Task: estimate the r2SCAN+rVV10 result for rhombohedral BaOsCl6 (R-3m).
Answer: mass density 4.44 g/cm3, formation energy with respect to competing phases 18 meV/atom and atomization energy per atom 3.85 eV/atom

Task: estimate the r2SCAN+D4 result for HfAsTe (Immm).
Answer: mass density 9.47 g/cm3, formation energy with respect to competing phases 10 meV/atom and density of states at the Fermi energy 0.11 per eV per atom

Q: What does r2SCAN+rVV10 give for TaNbSe2S4 (P21/m)?
A: The mass density is 5.85 g/cm3, the formation energy with respect to competing phases is 22 meV/atom, the atomization energy per atom is 4.99 eV/atom and the density of states at the Fermi energy is 0.33 per eV per atom.

Q: What does r2SCAN+rVV10 give for orthorhombic As2O2S (Pmn21)?
A: The mass density is 3.81 g/cm3, the formation energy with respect to competing phases is 61 meV/atom and the atomization energy per atom is 3.84 eV/atom.

Task: estimate the r2SCAN result for ThFe2Si2 (I4/mmm).
Answer: mass density 8.08 g/cm3, formation energy with respect to competing phases -41 meV/atom, atomization energy per atom 5.46 eV/atom and density of states at the Fermi energy 0.48 per eV per atom

Task: estimate the r2SCAN result for monoclinic KAlWO5 (P21/m).
Answer: mass density 4.96 g/cm3 and atomization energy per atom 5.94 eV/atom

Task: estimate the r2SCAN result for rhombohedral AgLuTe2 (R-3m).
Answer: mass density 7.86 g/cm3, formation energy with respect to competing phases 64 meV/atom and atomization energy per atom 3.88 eV/atom
Experiment gives AgLuTe2 (trigonal, CuScS2 type, P3m1) a density of 8.06 g/cm³ (X-ray).

Task: estimate the r2SCAN result for rhombohedral Na3AsS3 (R3c).
Answer: mass density 2.57 g/cm3, formation energy with respect to competing phases 13 meV/atom and atomization energy per atom 3.14 eV/atom
In experiments on Na3AsS3 (P213), the density is 2.47 g/cm³.